crystal & symmetry & system & observed & functional & remark & result \\
\hline
B$_3$I$_2$Li$_2$N$_3$ & P321, #150 & - & - & HSE & - & theoretical smallest direct gap 5.24 eV \\
lithium fluoride & P4$_2$/mnm, #136 & - & LiF (Fm-3m): refractive index = 1.392 (at 632.8 nm) & r²SCAN, of the electrons alone, at long wavelengths & - & real part of the refractive index 1.341; optical anisotropy Δn 0.002 \\
thallium bismuth telluride & R-3m, #166 & - & - & derived from perturbation theory for the dielectric response (r²SCAN) & - & maximum refractive index n over all polarization directions 4.92; mean Born effective charge Z* of thallium 2.96 e \\
Se$_4$Tl$_5$ & P-3m1, #164 & - & - & r²SCAN & - & ΔH$_f$ -0.4 eV/atom \\
Li2YIn & Fm-3m & - & - & a learned potential, at 300 K with vibrations, on a structure that the potential relaxed and DFT didn't & - & V(300 K) from an ML potential including phonons 20.01 Å^3/atom \\
selenium dioxide & P2$_1$, #4 & - & - & r²SCAN+rVV10 & - & theoretical smallest direct gap 3.56 eV \\
CaO$_7$P$_2$Sr & C2, #5 & - & - & r²SCAN & - & low-frequency dielectric constant 8 \\
CCa$_2$NO$_5$Re & P1, #1 & - & - & r²SCAN, of the electrons alone, at long wavelengths & - & optical anisotropy Δn 0.116; real part of the refractive index 1.719 \\
RbLiHfSe3 & Cmcm & - & - & G0W0 with spin-orbit coupling & - & theoretical E$_{gap}$ 2.3 eV \\
CaH$_2$Pd & P4/mmm, #123 & - & - & r²SCAN & - & minimum over directions of the r2SCAN phonon-limited resistivity ρ at 300 K 6.90 μΩ-cm; ratio of the largest to the smallest principal resistivity calculated with r2SCAN 2.19; phonon-limited resistivity at 77 K from the Ziman formula (r2SCAN) 0.85 μΩ-cm; relative temperature coefficient of the electron-phonon resistivity, d(ln ρ)/dT, at 300 K 0.59 % per K; τ$_{Drude}$ (300 K, r2SCAN) 16.2 fs; intraband plasma energy at the r2SCAN level 5.99 eV \\
C$_2$CsLuO$_6$ & R-3m, #166 & - & - & HSE & - & cell volume per atom 16 Å^3/atom \\
antimony selenoiodide & C2/m, #12 & - & - & r²SCAN+rVV10 & - & low-frequency dielectric constant 37 \\
Ge$_2$PbS$_4$ & Ama2, #40 & - & - & r²SCAN+rVV10 & - & theoretical smallest direct gap 1.68 eV \\
sulvanite-type copper vanadium selenide & - & - & - & HSE & - & theoretical smallest direct gap 2.03 eV \\
MAX-phase V2GaC & - & - & - & r²SCAN & - & ΔH$_f$ -0.6 eV/atom \\
LuPdZn & P-62m, #189 & - & - & r²SCAN & - & total magnetic moment per atom 0.0 μB per atom \\
antimony phosphate & P2$_1$/m, #11 & - & - & vdW-DF3-opt2 & - & cell volume per atom 14 Å^3/atom \\
Ba2CdTe3 & Pnma & - & - & r²SCAN+rVV10 & - & mass density 5.70 g/cm^3; E$_{compound}$ − E$_{competing}$ phases -7 meV/atom; cohesive energy of the solid 3.80 eV/atom \\
K2S & Fm-3m & - & - & HSE & - & total magnetic moment per atom 0.0 μB per atom \\
rock-salt RbF & Fm-3m & - & density = 3.8665 g/cm³ (NaCl structure), cohesive energy = 717 kJ/mol, or 3.72 eV per atom (heats of formation) & r²SCAN+rVV10 & - & mass density 3.98 g/cm^3; cohesive energy of the solid 3.78 eV/atom \\
Hg$_2$O$_{12}$S$_3$Zn$_2$ & C2/c, #15 & - & - & r²SCAN & - & cell volume per atom 14 Å^3/atom \\
RhSbTe & P2$_1$3, #198 & - & - & r²SCAN & without LO-TO splitting & highest Γ-point phonon frequency 217 cm^-1 \\
6H-RbMgCl3 & P63/mmc & - & - & r²SCAN+rVV10 & - & ΔH$_f$ -2.3 eV/atom \\
La$_2$PbPd$_2$ & P4/mbm, #127 & - & - & linear response in r²SCAN & - & λ 0.45 \\
Ga$_3$PTe$_3$ & Pc, #7 & - & - & r²SCAN+rVV10 & - & mass density 5.43 g/cm^3; E$_{compound}$ − E$_{competing}$ phases 34 meV/atom; cohesive energy of the solid 3.27 eV/atom \\
ReTa$_2$Tc & P4/mmm, #123 & - & - & r²SCAN & - & cell volume per atom 16 Å^3/atom \\
GeO$_8$ThZr$_2$ & I-42m, #121 & - & - & r²SCAN & - & cell volume per atom 12 Å^3/atom \\
CeRuSi & P4/nmm, #129 & - & - & r²SCAN & - & ΔH$_f$ -0.8 eV/atom \\
RbSr(CO3)F & P-6m2 & wavelength: 1064 & - & at 1064 nm, PBE carried to HSE06's gap by Miller's rule & - & max. d$_{eff}$ (phase-matched, λ = 1064 nm) 1.62 pm/V; phase-matched figure of merit d_eff²/n³ at 1064 nm 0.751 pm²/V²; powder d$_{eff}$ (λ = 1064 nm) 1.22 pm/V; max. d$_{SHG}$ (all polarizations parallel, λ = 1064 nm) 1.76 pm/V \\
germanium dichloride & Pnma, #62 & - & - & r²SCAN+rVV10 & - & mass density 2.78 g/cm^3; cohesive energy of the solid 3.11 eV/atom \\
cadmium silicon phosphide & Pmc2$_1$, #26 & - & - & r²SCAN+rVV10 & - & lowest zone-center optical phonon frequency 39 cm^-1; wavenumber of the highest vibrational mode at the Brillouin zone center with TO–LO splitting 535 cm^-1 \\
LuZr2N & P3m1 & - & - & r²SCAN+rVV10 & - & mass density 8.20 g/cm^3; E$_{compound}$ − E$_{competing}$ phases 115 meV/atom; cohesive energy of the solid 6.30 eV/atom; density of states at the Fermi level 0.52 per eV per atom \\